Simulation summary

With r²SCAN-D4/SMD//B3LYP-D4, we obtain for the cleavage of the Si-N bond in Si(NHSiH3)2F-NHSiH3 (Si3N4 cluster model) by aqueous HF in the presence of acetic acid (extra explicit H2O: 3, etchant: 1 mol/L, preassociated, mechanism: associative) (remark: this method missed its lab check; in ωB97M-V/SMD it lies below a neighboring minimum, so is no barrier from that side) a ΔG(separated reactants → TS2) at 25 °C (H transfer) of 8.1 kJ/mol.

Calculations on the aqueous Si(OH)3-OSiH3 + H3PO4 reaction (Si–O cleavage, SiO2 cluster model) (1 M etchant, 3 more waters treated explicitly, associative channel) with LC-ωPBE-D3(BJ)/SMD//B3LYP-D4 (remark: this method missed its lab check; in ωB97M-V/SMD it lies below a neighboring minimum, so is no barrier from that side) yield a ΔG(separated reactants → TS2) at 25 °C (H transfer) of 64.6 kJ/mol and a G_rel of the 3rd TS (Si-O bond-breaking step, T = 25 °C, zero at isolated reactants) of 70.4 kJ/mol.

With ωB97M-V/C-PCM//B3LYP-D4, we obtain for Ge-Ge bond cleavage by F⁻ in the germanium cluster model GeH(GeH3)F-GeH3 in water (1 M etchant, 3 more waters treated explicitly, associative channel) (remark: this method missed its lab check; in ωB97M-V/SMD it lies below a neighboring minimum, so is no barrier from that side) a Gibbs energy of the second transition state relative to the separated reactants (Ge-O forms and Ge-Ge breaks, 25 °C) of 109.2 kJ/mol.

Calculations on the aqueous cleavage of the Sn-O bond of Sn(CH3)(OH)2-OSn(OH)2CH3 (a cluster model of a tin-oxo resist) by two HF (route starting with metal binding of the new group, in 1 M pre-associated etchant with 3 extra explicit solvent waters) with PBE0-D3(BJ)/SMD//B3LYP-D4 (remark: this method missed its lab check; in ωB97M-V/SMD it lies below a neighboring minimum, so is no barrier from that side; includes the metal's uptake of water; the metal may hold too few waters; forms with a further bridge, which can be much lower, were left out) yield a Gibbs free energy of TS2 (2 H transfers) relative to the separated reactants at 25 °C of -28.9 kJ/mol.

With ωB97M-V/C-PCM//B3LYP-D4, we obtain for the aqueous cleavage of the Si-F bond of Si(OH)F2-F by water (3 further explicit waters, in pure water, associative path) (remark: this method missed its lab check; in ωB97M-V/SMD it lies below a neighboring minimum, so is no barrier from that side) a ΔG(separated reactants → TS2) at 25 °C (H transfer) of 16.6 kJ/mol.

With LC-ωPBE-D3(BJ)/SMD//B3LYP-D4, we obtain for Si-O scission by HF with H3PO4 (aqueous, SiO2 modeled as the cluster Si(OH)F2-OSiH3) (extra explicit H2O: 3, etchant: 1 mol/L, preassociated, mechanism: associative) (remark: this method missed its lab check; in ωB97M-V/SMD it lies below a neighboring minimum, so is no barrier from that side) a ΔG(separated reactants → TS2) at 25 °C (H transfer) of 40.5 kJ/mol and a G_rel of the 3rd TS (Si-O bond-breaking step, T = 25 °C, zero at isolated reactants) of 41.1 kJ/mol.

With LC-ωPBE-D3(BJ)/SMD//B3LYP-D4, we obtain for Si–O bond cleavage in Si(OSiH3)2(OH)-OSiH3 (a cluster model of SiO2) by aqueous NH2OH attacking through its O atom (1 M etchant, 3 more waters treated explicitly, associative channel) (remark: this method missed its lab check; in ωB97M-V/SMD it lies below a neighboring minimum, so is no barrier from that side) a ΔG(separated reactants → TS2) at 25 °C (H transfer) of 86.9 kJ/mol and a G_rel of the 3rd TS (Si-O bond-breaking step, T = 25 °C, zero at isolated reactants) of 88.0 kJ/mol.

Calculations on the aqueous cleavage of the Si-Si bond of Si(OSiH3)(SiH3)2-SiH3 (a cluster model of silicon under its native oxide) by HF2⁻ (3 further explicit waters, etchant at 1 mol/L, direct path with no adduct) with LC-ωPBE-D3(BJ)/SMD//B3LYP-D4 (remark: this method missed its lab check; in ωB97M-V/SMD it lies below a neighboring minimum, so is no barrier from that side) yield a Gibbs free energy of TS2 (2 H transfers) relative to the separated reactants at 25 °C of 92.8 kJ/mol.

With PBE0-D3(BJ)/SMD//B3LYP-D4, we obtain for neutral Si–Sn bond hydrolysis in SiF3–SnH3 (SiGeSn cluster model) in water (model with 3 extra explicit waters, reacting associatively in pure water) (remark: this method missed its lab check; in ωB97M-V/SMD it lies below a neighboring minimum, so is no barrier from that side) a ΔG(separated reactants → TS2) at 25 °C (H transfer) of 12.6 kJ/mol.

With ωB97M-V/SMD//B3LYP-D4, we obtain for the scission of the Si-N bond of SiF3-NHSiH3 (a Si3N4 model cluster) by HF2⁻ in aqueous solution (1 M etchant, 3 more waters treated explicitly, associative channel) (remark: this method missed its lab check; in ωB97M-V/SMD it lies below a neighboring minimum, so is no barrier from that side) a ΔG(separated reactants → TS2) at 25 °C (H transfer) of -13.2 kJ/mol.

Calculations on the aqueous cleavage of the Sn-O bond of Sn(OH)3-OGa(OH)2(H2O) (a cluster model of an oxide of In, Ga, Zn or Sn, such as IGZO or ITO) by HF with H3O⁺ (route starting with metal binding of the new group, in 1 M pre-associated etchant with 3 extra explicit solvent waters) with PBE0-D3(BJ)/SMD//B3LYP-D4 (remark: this method missed its lab check; in ωB97M-V/SMD it lies below a neighboring minimum, so is no barrier from that side; includes the metal's uptake of water; the metal may hold too few waters; forms with a further bridge, which can be much lower, were left out) yield a Gibbs free energy of TS2 (2 H transfers) relative to the separated reactants at 25 °C of -64.1 kJ/mol.

Calculations on the aqueous cleavage of the Si-O bond of Si(OSiH3)3-OH (a cluster model of SiO2) by HF with H3O⁺ (3 further explicit waters, etchant at 1 mol/L, its parts already together, associative path) with ωB97M-V/C-PCM//B3LYP-D4 (remark: this method missed its lab check; in ωB97M-V/SMD it lies below a neighboring minimum, so is no barrier from that side) yield a ΔG(separated reactants → TS2) at 25 °C (H transfer) of 48.8 kJ/mol.

Calculations on H3PO4-assisted hydrolysis of the B-O bond in B(OH)F-OSi(OH)3 (a borosilicate glass cluster model) in aqueous solution (1 M etchant, 3 more waters treated explicitly, associative channel) with r²SCAN-D4/SMD//B3LYP-D4 (remark: this method missed its lab check; in ωB97M-V/SMD it lies below a neighboring minimum, so is no barrier from that side) yield a ΔG(separated reactants → TS2) at 25 °C (H transfer) of -4.9 kJ/mol.

Calculations on the aqueous cleavage of the Ge-O bond of GeH2(GeH3)-OH (a cluster model of germanium) by HF with H3O⁺ (3 further explicit waters, etchant at 1 mol/L, its parts already together, associative path) with r²SCAN-D4/SMD//B3LYP-D4 (remark: this method missed its lab check; no saddle was found, so a constrained structure stands in for it) yield a Gibbs energy at 25 °C of the second transition state, where the germanium–oxygen bond breaks, referenced to infinitely separated reactants of 18.9 kJ/mol.

With ωB97M-V/SMD//B3LYP-D4, we obtain for B–N bond scission in B(OH)2-NHSiH3, a molecular model of SiBN, via acidic hydrolysis with H3O⁺ in water (1 M etchant, 3 more waters treated explicitly, associative channel) (remark: this method missed its lab check; in ωB97M-V/SMD it lies below a neighboring minimum, so is no barrier from that side) a ΔG(separated reactants → TS2) at 25 °C (H transfer) of 26.6 kJ/mol.

With ωB97M-V/SMD//B3LYP-D4, we obtain for the aqueous cleavage of the Ge-Si bond of GeH(GeH3)(SiH3)-SiH3 (a cluster model of SiGe) by water (3 further explicit waters, in pure water, direct path with no adduct) (remark: this method missed its lab check; in ωB97M-V/SMD it lies below a neighboring minimum, so is no barrier from that side) a Gibbs free energy of TS2 (2 H transfers) relative to the separated reactants at 25 °C of 188.9 kJ/mol.

With ωB97M-V/C-PCM//B3LYP-D4, we obtain for the aqueous cleavage of the Si-O bond of SiF3-OSO2OH (a cluster model of SiO2 in sulfuric acid) by HF with H3O⁺ (extra explicit H2O: 3, etchant: 1 mol/L, preassociated, mechanism: associative) (remark: this method missed its lab check; in ωB97M-V/SMD it lies below a neighboring minimum, so is no barrier from that side) a Gibbs energy at 25 °C of the second transition state, where the silicon–oxygen bond breaks, referenced to infinitely separated reactants of -3.7 kJ/mol.

Calculations on the aqueous cleavage of the Si-O bond of Si(OH)3-OHf(OH)3 (a cluster model of a silicate of Hf) by OH⁻ (3 further explicit waters, etchant at 1 mol/L, associative path) with PBE0-D3(BJ)/SMD//B3LYP-D4 (remark: this method missed its lab check; in ωB97M-V/SMD it lies below a neighboring minimum, so is no barrier from that side; includes the metal's uptake of water; the metal may hold too few waters; forms with a further bridge, which can be much lower, were left out) yield a ΔG(separated reactants → TS2) at 25 °C (H transfer) of -2.5 kJ/mol.

Calculations on aqueous-phase Si–N bond breaking by H2SO4 in silicon nitride modeled by the Si(NH2)2F-NHSiH3 cluster (extra explicit H2O: 3, etchant: 1 mol/L, preassociated, mechanism: associative) with PBE0-D3(BJ)/SMD//B3LYP-D4 (remark: this method missed its lab check; in ωB97M-V/SMD it lies below a neighboring minimum, so is no barrier from that side) yield a ΔG(separated reactants → TS2) at 25 °C (H transfer) of -37.7 kJ/mol, a ΔG(TS3, H transfer) vs. separated reactants at 25 °C of -55.6 kJ/mol and a free energy of the fifth transition state (hydrogen transfer) with respect to the isolated reactants at 25 °C of -71.2 kJ/mol.

Calculations on HO2⁻ oxidation of the germanium–hydrogen bond of Ge(GeH3)F2-H, a cluster representing germanium, in aqueous medium (1 M etchant, +3 explicit H2O, multi-step oxidation) with ωB97M-V/C-PCM//B3LYP-D4 (remark: this method missed its lab check; probably too high, as this functional overestimates saddles with a long O-O bond) yield a G_rel of TS2 (H–O formation + Ge–H scission + O–O scission + H transfer, 25 °C, zero at isolated reactants) of 73.3 kJ/mol.

Calculations on the aqueous cleavage of the Ge-S bond of Ge(OH)3-SGeH3 (a cluster model of sulfur-passivated germanium) by HCl (3 further explicit waters, etchant at 1 mol/L, its parts already together, associative path) with r²SCAN-D4/SMD//B3LYP-D4 (remark: this method missed its lab check; in ωB97M-V/SMD it lies below a neighboring minimum, so is no barrier from that side) yield a Gibbs energy at 25 °C of the second transition state, where the germanium–sulfur bond breaks, referenced to infinitely separated reactants of 72.2 kJ/mol.

Calculations on hydrolytic B-O cleavage of BF2-OSi(OH)3 (a cluster representing borosilicate glass) by aqueous acid (H3O⁺) (1 M etchant, 3 more waters treated explicitly, associative channel) with PBE0-D3(BJ)/SMD//B3LYP-D4 (remark: this method missed its lab check; in ωB97M-V/SMD it lies below a neighboring minimum, so is no barrier from that side; probably too high, as the hydronium must stay beside the bond) yield a ΔG(separated reactants → TS2) at 25 °C (H transfer) of 5.2 kJ/mol.

Calculations on the aqueous cleavage of the Si-Ge bond of Si(OSiH3)(GeH3)2-GeH3 (a cluster model of SiGe under its native oxide) by F⁻ (1 M etchant, 3 more waters treated explicitly, associative channel) with r²SCAN-D4/SMD//B3LYP-D4 (remark: this method missed its lab check; no saddle was found, so a constrained structure stands in for it) yield a Gibbs energy at 25 °C of the second transition state, where the silicon–germanium bond breaks, referenced to infinitely separated reactants of 52.6 kJ/mol.

With ωB97M-V/C-PCM//B3LYP-D4, we obtain for the aqueous cleavage of the Si-O bond of Si(OH)-O at a corner of the prism Si6O9, on the edge between its two triangles, whose other corners bear H (a cluster model of SiO2) by water (3 further explicit waters, in pure water, associative path) (remark: this method missed its lab check; in ωB97M-V/SMD it lies below a neighboring minimum, so is no barrier from that side) a Gibbs free energy of TS2 (2 H transfers) relative to the separated reactants at 25 °C of 87.5 kJ/mol.